When Cd2Hg4Zn6Te3Se9 in Fmm2 is calculated with r2SCAN, the mh* (harmonic average over directions) is 0.167 m_0 and the energy relative to the composition-weighted average of CdHg2Zn3Se6 and CdHg2Zn3Te6 in their Pmm2 forms is 9.748 meV atom⁻¹. We ran r2SCAN on HgCaSrAs2 in Cmc21, No. 36 and found that its mh* (harmonic average over directions) is 0.172 m_0. When PdCsO6I in P312, No. 149 is calculated with r2SCAN (remark: doubtful), the mh* (harmonic average over directions) is 4.114 m_0. We ran HSE06 on GaB4P4Sb in I-4 and found that its mh* (harmonic average over directions) is 0.347 m_0. We ran r²SCAN+D3(BJ) on a sheet of TeSe2 in C2/m (1 layer) and found that its mh* (harmonic average over directions) is 0.491 m_0. We ran r2SCAN on Sr2Mg3CdSb2Bi2 in Cm, No. 8 and found that its mh* (harmonic average over directions) is 0.195 m_0 and its energy relative to the composition-weighted average of SrMg2SbBi and SrCd2SbBi in their P3m1 forms is -1.886 meV atom⁻¹. When GaB5N6 in P-62m is calculated with vdW-DF3-opt2 (remark: doubtful), the mh* (harmonic average over directions) is 0.942 m_0. We ran r2SCAN on CdAg2SiSeTe3 in P1, No. 1 and found that its mh* (harmonic average over directions) is 0.316 m_0. We ran HLE16 on SnCd2Se4 in I-4, No. 82 (remark: doubtful) and found that its mh* (harmonic average over directions) is 0.606 m_0. We ran PBEsol on hexagonal La2O3 in P-3m1 (remark: doubtful) and found that its mh* (harmonic average over directions) is 1.556 m_0. When Ag2Li4NaKI8 in Cm, No. 8 is calculated with r2SCAN, the mh* (harmonic average over directions) is 1.875 m_0, the Hill-averaged shear modulus GH is 2.51 GPa, the polycrystalline Young's modulus (Hill) is 7.12 GPa, the highest zone-center phonon frequency of the computed cell is 311.4 cm-1, the Poisson's ratio (Hill) is 0.420 and the longitudinal wave speed cL in a polycrystal is 2.234 km/s. When Pb2KCsBr6 in Amm2, No. 38 is calculated with EV93, the mh* (harmonic average over directions) is 0.800 m_0. We ran r²SCAN+D3(BJ) on ZrS2I2 in C2/m, No. 12 (remark: doubtful: two programs disagree under rVV10) and found that its mh* (harmonic average over directions) is 1.859 m_0. We ran PBEsol on Ga4Al6P2Sb3As5 in C2 (remark: doubtful: it relaxed to a cell whose proportions differ from the given one's by over 8%) and found that its mh* (harmonic average over directions) is 0.179 m_0 and its energy relative to the composition-weighted average of Ga2Al3PAs4 and Ga2Al3PSb4 in their Imm2 forms is 15.23 meV atom⁻¹. When K2FrAs in Fm-3m, No. 225 is calculated with HISS (remark: doubtful), the mh* (harmonic average over directions) is 0.413 m_0. When SnPbSTe in P21/m, No. 11 is calculated with PBEsol, the mh* (harmonic average over directions) is 0.114 m_0. We ran r²SCAN+D3(BJ)+SOC on ordered Mg0.5Cd0.5Se in I-42d, No. 122 and found that its mh* (harmonic average over directions) is 0.407 m_0. When SnZrHf2S8 in C2/m, No. 12 is calculated with r²SCAN+rVV10 (remark: doubtful: the gap is so narrow that the bands may be inverted), the mh* (harmonic average over directions) is 0.822 m_0. We ran r2SCAN on Pb2SrTe3 in P-3m1, No. 164 and found that its mh* (harmonic average over directions) is 0.267 m_0. When a 2D sheet of Mo2WS4Te2 in Cm, No. 8 (2-layer-thick film) is calculated with HISS+SOC (remark: doubtful), the mh* (harmonic average over directions) is 0.408 m_0. When Sn2GeSiO8 in P2/m, No. 10 is calculated with r2SCAN, the mh* (harmonic average over directions) is 1.415 m_0. When AlFe4VSi2 in R-3m, No. 166 is calculated with MVS (remark: doubtful: the gap is so narrow that the bands may be inverted), the mh* (harmonic average over directions) is 0.280 m_0. We ran PBEsol on Y4Si3GeO14 in P21, No. 4 and found that its mh* (harmonic average over directions) is 3.201 m_0, its Hill-averaged shear modulus GH is 63.88 GPa, its polycrystalline Young's modulus (Hill) is 168.0 GPa, its highest zone-center phonon frequency of the computed cell is 996.2 cm-1, its energy relative to the composition-weighted average of Y2Ge2O7 and Y2Si2O7 in their P43212 forms is 2.241 meV atom⁻¹ and its Poisson's ratio (Hill) is 0.315. We ran r2SCAN on CsAcTe2 in R-3m and found that its mh* (harmonic average over directions) is 0.538 m_0. When Bi8Sr5Ba3O20 in Pm, No. 6 is calculated with r2SCAN, the mh* (harmonic average over directions) is 1.540 m_0 and the energy relative to the composition-weighted average of Sr2Bi2O5 and Ba2Bi2O5 in their Pnma forms is 4.306 meV atom⁻¹. When ZrSe2I2 in C2/m, No. 12 is calculated with SCAN+rVV10, the mh* (harmonic average over directions) is 1.833 m_0. When Hf5SSe8Te in Cm, No. 8 is calculated with r²SCAN+rVV10, the mh* (harmonic average over directions) is 0.281 m_0. We ran r2SCAN on anti-Ruddlesden-Popper Sr4Sb2O and found that its mh* (harmonic average over directions) is 0.316 m_0. When ordered Ga0.2Al0.8N in I4/m, No. 87 is calculated with r2SCAN (remark: doubtful), the mh* (harmonic average over directions) is 0.585 m_0. When Zn2GaNO2 in Cmc21 is calculated with r2SCAN, the mh* (harmonic average over directions) is 0.643 m_0. When ordered Si0.75Ge0.25S2 in P1, No. 1 is calculated with HSE06+D3(BJ), the mh* (harmonic average over directions) is 1.426 m_0. When double perovskite CrCa2SbO6 is calculated with r2SCAN (remark: doubtful), the mh* (harmonic average over directions) is 2.415 m_0.